With PBE, we obtain for a (110)-oriented film of LiAg (about 13 Å thick, with Zr for the outermost Li) a mean NN distance of 2.741 Å, a thickness between the outermost atoms of 12.01 Å and a substituent–host nearest-neighbor distance in the film of 2.793 Å.
Calculations on a (101̄1)-oriented film of tellurium (about 10 Å thick, with Se for the outermost Te) with PBEsol yield a mean NN distance of 2.474 Å, a thickness between the outermost atoms of 5.651 Å and a substituent–host nearest-neighbor distance in the film of 2.618 Å.
With PBEsol, we obtain for the (101) surface plane of tetragonal ditantalum silicide (I4/mcm) (5.8 Å film) a mean NN distance of 2.556 Å, a slab thickness between the outermost nuclei of 4.189 Å and a smallest interatomic separation of 2.496 Å.
With PBE+D3(BJ), we obtain for a 2D sheet of hexagonal niobium dioxide (P6₃/mmc) (3 layers) a mean NN distance of 2.076 Å, a thickness between the outermost atoms of 12.12 Å and a mean spacing of neighbouring layers of 4.884 Å.
Calculations on the (112̄0) surface plane of trigonal ordered In₀.₅Al₀.₅P₀.₅Sb₀.₅ (P3m1) (8.5 Å film) with PBE yield a mean NN distance of 2.515 Å, a slab thickness between the outermost nuclei of 7.717 Å and a smallest interatomic separation of 2.352 Å.
Calculations on the (001) surface plane of cubic Li₂Pt₃B (P4₃32) (8.4 Å film) with PBEsol yield a mean NN distance of 2.244 Å, a slab thickness between the outermost nuclei of 7.812 Å and a smallest interatomic separation of 2.030 Å.
Calculations on the (112̄0) surface plane of CuPt-ordered Ga₀.₅Al₀.₅As (10.1 Å film) with r2SCAN yield a mean NN distance of 2.437 Å, a slab thickness between the outermost nuclei of 8.465 Å and a smallest interatomic separation of 2.416 Å.
Calculations on the (001) surface of rutile HfO2 (P42/mnm) (4.9 Å film) with PBE yield a mean NN distance of 1.999 Å, a slab thickness between the outermost nuclei of 3.088 Å and a smallest interatomic separation of 1.979 Å.
Calculations on the (110) surface plane of cubic Ni₂AgSn (Fm3̄m) (6.5 Å film) with PBEsol yield a mean NN distance of 2.583 Å, a slab thickness between the outermost nuclei of 4.506 Å and a smallest interatomic separation of 2.517 Å.
With PBEsol, we obtain for the (112̄0) surface plane of trigonal ordered In₀.₅Ga₀.₂₅Al₀.₂₅Sb (P3m1) (8.9 Å film) a mean NN distance of 2.699 Å, a slab thickness between the outermost nuclei of 7.562 Å and a smallest interatomic separation of 2.615 Å.
With r2SCAN, we obtain for the (11-20) surface of Al2PAs (R3m) (7.9 Å film) a mean NN distance of 2.355 Å, a slab thickness between the outermost nuclei of 6.519 Å and a smallest interatomic separation of 2.314 Å.
With r2SCAN+D3(BJ), we obtain for a 2D sheet of hexagonal bismuth telluride chloride (P6₃mc) (2 layers) a mean NN distance of 2.968 Å, a thickness between the outermost atoms of 9.735 Å and a mean spacing of neighbouring layers of 6.371 Å.
With PBE+D3(BJ), we obtain for a sheet of Sb2Se2Te (R-3m) (1 layer) a mean NN distance of 2.872 Å, a thickness between the outermost atoms of 7.183 Å and an a of 4.079 Å.
With PBE, we obtain for the (010) surface of α-ZrSi (Pnma) (5.7 Å film) a mean NN distance of 2.553 Å, a slab thickness between the outermost nuclei of 3.957 Å and a smallest interatomic separation of 2.419 Å.
With PBEsol, we obtain for the (001) surface of Co (Fm-3m) (6.9 Å film) a mean NN distance of 2.397 Å, a slab thickness between the outermost nuclei of 5.082 Å and a smallest interatomic separation of 2.397 Å.
With PBEsol, we obtain for the (010) surface plane of monoclinic Hf₄ZnSn (C2/m) (7.3 Å film) a mean NN distance of 2.868 Å, a slab thickness between the outermost nuclei of 5.841 Å and a smallest interatomic separation of 2.806 Å.